compound  system  theory  remark  result
amorphous indium gallium zinc oxide with an atomic ratio of In:Ga:Zn = 1:1:4  Zn atom (neighbours O at 1.92, 1.96 and 1.98 Å; H at 1.68 Å; nearest metal Zn at 2.89 Å; 1.68 Å from the defect) at an O vacancy holding one H (charge -1; as H on metal; the missing O was bonded to 1 In and 2 Zn; nearest metals Zn at 1.9 Å, Zn at 1.9 Å, In at 2.5 Å, Zn at 3.0 Å and Ga at 3.1 Å)  LAK on r2SCAN geometries  such values missed their lab check; a learned potential made the glass; metals trap two of the electrons, and in HSE06 such forms are almost never as stable as charge +1; includes a lasting rearrangement of the glass  ⁶⁷Zn quadrupolar coupling constant C_Q 6.9 MHz; asymmetry η_Q of the quadrupole coupling tensor 0.06
amorphous indium gallium zinc oxide with an atomic ratio of In:Ga:Zn = 1:3:2  Zn atom (bonded to 4 O and 1 H; to 4 O without the defect; 2.05 Å from the defect) at interstitial H (charge -1; as H on metal; nearest metals Ga at 1.6 Å, Zn at 2.0 Å, Ga at 2.6 Å, Ga at 2.9 Å and Ga at 3.0 Å)  DFT-r2SCAN  such values missed their lab check; a learned potential made the glass; usually not the lowest form at this charge  ⁶⁷Zn quadrupolar coupling constant C_Q 24.1 MHz; asymmetry η_Q of the quadrupole coupling tensor 0.13
amorphous oxide of Ga and Zn in the atomic ratio 1:2  Zn atom (bonded to 4 O; 2.50 Å from the defect) at an O vacancy holding one H (charge +1; as H on metal; the missing O was bonded to 2 Ga and 1 Zn; nearest metals Ga at 1.8 Å, Zn at 1.9 Å, Zn at 2.5 Å, Ga at 3.2 Å and Zn at 3.6 Å)  DFT-r2SCAN  such values missed their lab check; a learned potential made the glass; includes a lasting rearrangement of the glass  ⁶⁷Zn quadrupolar coupling constant C_Q 20.9 MHz; asymmetry η_Q of the quadrupole coupling tensor 0.27
amorphous In-Ga-Zn oxide (In:Ga:Zn = 1:1:2)  Zn atom (bonded to 4 O; 3.85 Å from the defect) at an O vacancy (charge 0; the missing O was bonded to 1 In, 1 Ga and 1 Zn; nearest metals Ga at 1.4 Å, In at 1.8 Å, Zn at 2.4 Å, Zn at 3.2 Å and Zn at 3.3 Å)  LAK on r2SCAN geometries  such values missed their lab check; a learned potential made the glass  ⁶⁷Zn quadrupolar coupling constant C_Q -13.5 MHz
low-density a-InGaZnO₄ model with ρ = 4.75 g·cm⁻³  Zn atom (bonded to 4 O; 2.49 Å from the defect) at interstitial H (charge -1; as a hydroxyl; nearest metals Zn at 2.5 Å, In at 2.7 Å, In at 2.7 Å, Ga at 2.9 Å and Ga at 3.6 Å)  HSE06 on r2SCAN geometries  such values missed their lab check; a learned potential made the glass; it may ionize in a larger cell; metals trap two of the electrons, and in HSE06 such forms are almost never as stable as charge +1  ⁶⁷Zn quadrupolar coupling constant C_Q 28.3 MHz
amorphous indium gallium zinc oxide with an atomic ratio of In:Ga:Zn = 2:2:1  Zn atom (neighbours O at 1.98, 1.99 and 2.23 Å; H at 1.65 Å; nearest metal Ga at 3.10 Å; 1.65 Å from the defect) at interstitial H (charge -1; as H on metal; nearest metals Zn at 1.6 Å, In at 2.0 Å, In at 3.3 Å, Ga at 3.4 Å and In at 3.6 Å)  DFT-r2SCAN  such values missed their lab check; a learned potential made the glass; usually not the lowest form at this charge; includes a lasting rearrangement of the glass; the sign means little, as η is near 1  ⁶⁷Zn quadrupolar coupling constant C_Q 16.4 MHz; asymmetry η_Q of the quadrupole coupling tensor 0.96
amorphous In-Zn oxide (In:Zn = 1:3)  Zn atom (bonded to 4 O; 2.36 Å from the defect) at interstitial H (charge +1; as a hydroxyl; nearest metals Zn at 2.3 Å, Zn at 2.4 Å, Zn at 2.4 Å, Zn at 2.6 Å and Zn at 2.6 Å)  LAK on r2SCAN geometries  such values missed their lab check; a learned potential made the glass  ⁶⁷Zn quadrupolar coupling constant C_Q 12.4 MHz
amorphous indium gallium zinc oxide with an atomic ratio of In:Ga:Zn = 4:2:3  Zn atom (bonded to 4 O at 1.90 to 2.02 Å), defect-free, quenched sample 5  LAK on r2SCAN geometries  such values missed their lab check; a learned potential made the glass  ⁶⁷Zn quadrupolar coupling constant C_Q -15.3 MHz
amorphous In-Zn oxide (In:Zn = 1:2)  Zn atom (bonded to 4 O at 1.97 to 2.07 Å), defect-free, quenched sample 1  HSE06 on r2SCAN geometries  such values missed their lab check; a learned potential made the glass  ⁶⁷Zn quadrupolar coupling constant C_Q -17.5 MHz
amorphous indium gallium zinc oxide with an atomic ratio of In:Ga:Zn = 2:1:2  Zn atom (bonded to 5 O; 2.63 Å from the defect) at interstitial H (charge -1; as a hydroxyl; nearest metals Zn at 2.5 Å, In at 2.6 Å, Ga at 2.6 Å, Zn at 2.6 Å and Zn at 2.7 Å)  DFT-r2SCAN  such values missed their lab check; a learned potential made the glass; it may ionize in a larger cell; metals trap two of the electrons, and in HSE06 such forms are almost never as stable as charge +1; the sign means little, as η is near 1  ⁶⁷Zn quadrupolar coupling constant C_Q 18.0 MHz; asymmetry η_Q of the quadrupole coupling tensor 0.95
amorphous oxide of In and Zn in the atomic ratio 1:5  Zn atom (bonded to 4 O; 3.90 Å from the defect) (the lower in coupling of 2 such) at interstitial H (charge -1; as H on metal; nearest metals Zn at 1.6 Å, Zn at 1.7 Å, Zn at 2.4 Å, Zn at 2.6 Å and Zn at 3.1 Å)  DFT-r2SCAN  such values missed their lab check; a learned potential made the glass; usually not the lowest form at this charge; the sign means little, as η is near 1  ⁶⁷Zn quadrupolar coupling constant C_Q -17.0 MHz; asymmetry η_Q of the quadrupole coupling tensor 0.97
amorphous indium gallium zinc oxide with an atomic ratio of In:Ga:Zn = 5:1:6  Zn atom (bonded to 4 O at 1.90 to 2.42 Å), defect-free, quenched sample 3  DFT-r2SCAN  such values missed their lab check; a learned potential made the glass  ⁶⁷Zn quadrupolar coupling constant C_Q 42.6 MHz; asymmetry η_Q of the quadrupole coupling tensor 0.18
amorphous oxide of Ga and Zn in the atomic ratio 1:1  Zn atom (bonded to 4 O; 3.80 Å from the defect) at an O vacancy (charge +2; the missing O was bonded to 2 Ga and 2 Zn; nearest metals Ga at 1.8 Å, Ga at 2.4 Å, Zn at 2.5 Å, Zn at 2.8 Å and Zn at 2.8 Å)  DFT-r2SCAN  such values missed their lab check; a learned potential made the glass; includes a lasting rearrangement of the glass  ⁶⁷Zn quadrupolar coupling constant C_Q -22.4 MHz; asymmetry η_Q of the quadrupole coupling tensor 0.55
amorphous indium gallium zinc oxide with an atomic ratio of In:Ga:Zn = 2:1:1  Zn atom (neighbours O at 1.98, 2.00 and 2.01 Å; H at 1.64 Å; nearest metal Zn at 2.96 Å; 1.64 Å from the defect) at interstitial H (charge -1; as H on metal; nearest metals Zn at 1.6 Å, In at 2.0 Å, In at 2.4 Å, Zn at 2.8 Å and Ga at 3.7 Å)  HSE06 on r2SCAN geometries  such values missed their lab check; a learned potential made the glass; usually not the lowest form at this charge; includes a lasting rearrangement of the glass  ⁶⁷Zn quadrupolar coupling constant C_Q 13.1 MHz; asymmetry η_Q of the quadrupole coupling tensor 0.29
amorphous In-Ga-Zn oxide (In:Ga:Zn = 1:3:6)  Zn atom (bonded to 3 O; to 4 O without the defect; 2.12 Å from the defect) at an O vacancy (charge 0; the missing O was bonded to 2 Ga and 2 Zn; nearest metals Ga at 1.4 Å, Ga at 1.6 Å, Zn at 2.1 Å, Zn at 2.5 Å and Zn at 3.3 Å)  DFT-r2SCAN  such values missed their lab check; a learned potential made the glass  ⁶⁷Zn quadrupolar coupling constant C_Q 35.8 MHz; asymmetry η_Q of the quadrupole coupling tensor 0.54
amorphous oxide of Ga and Zn in the atomic ratio 1:5  Zn atom (bonded to 4 O; 2.60 Å from the defect) at interstitial H (charge -1; as a hydroxyl; nearest metals Zn at 2.5 Å, Zn at 2.5 Å, Zn at 2.6 Å, Zn at 2.6 Å and Zn at 3.1 Å)  LAK on r2SCAN geometries  such values missed their lab check; a learned potential made the glass; metals trap two of the electrons, and in HSE06 such forms are almost never as stable as charge +1; includes a lasting rearrangement of the glass  ⁶⁷Zn quadrupolar coupling constant C_Q 29.0 MHz
amorphous indium gallium zinc oxide with an atomic ratio of In:Ga:Zn = 2:1:3  Zn atom (bonded to 4 O at 1.89 to 2.06 Å), defect-free, quenched sample 1  HSE06 on r2SCAN geometries  such values missed their lab check; a learned potential made the glass  ⁶⁷Zn quadrupolar coupling constant C_Q 32.8 MHz
amorphous indium gallium zinc oxide with an atomic ratio of In:Ga:Zn = 3:1:2  Zn atom (bonded to 4 O at 1.91 to 2.12 Å), defect-free, quenched sample 7  DFT-r2SCAN  such values missed their lab check; a learned potential made the glass  ⁶⁷Zn quadrupolar coupling constant C_Q 27.9 MHz; asymmetry η_Q of the quadrupole coupling tensor 0.47
amorphous oxide of In and Zn in the atomic ratio 1:1  Zn atom (bonded to 3 O; to 4 O without the defect; 3.21 Å from the defect) at interstitial H (charge -1; as a hydroxyl; nearest metals Zn at 2.2 Å, Zn at 2.4 Å, In at 2.6 Å, In at 2.6 Å and In at 2.7 Å)  LAK on r2SCAN geometries  such values missed their lab check; a learned potential made the glass; metals trap two of the electrons, and in HSE06 such forms are almost never as stable as charge +1; includes a lasting rearrangement of the glass  ⁶⁷Zn quadrupolar coupling constant C_Q 23.5 MHz